Formula; Case; Functional; Normal stress at 0% elongation [GPa]; Normal stress at 3% elongation [GPa]; Normal stress at 6% elongation [GPa]; Normal stress at 9% elongation [GPa]
substitutional Sc at the Σ5(210)[001] symmetric tilt grain boundary in fcc Cu; GB coverage of one Sc atom per 0.14 nm², uniaxial strain along the GB normal at 0 K with no lateral strain, 30-site bicrystal supercell, shortest dimension 3.6 Å, 12 Å between GBs, zero strain at the solute-free bicrystal length, positive in tension; DFT (r2SCAN); -3.2; 3.0; 8.1; 10.3